Calculated properties

BP (R3m), C substituting for P, 1 in 25 by r2SCAN+rVV10 (remark: doubtful) => net spin moment of the cell 0.500 μB, largest spin moment on one atom 0.021 μB
Na$_2$TeO (P31m, trigonal), nitrogen incorporated on the oxygen sublattice (NO) (next to 3 Na and 1 Te), doped with 16.7% nitrogen by GGA-PBEsol (remark: doubtful: the moment doesn't fit the electron count, so bands are partly filled on this k-mesh) => net spin moment of the cell 1.11 μB, largest spin moment on one atom 0.247 μB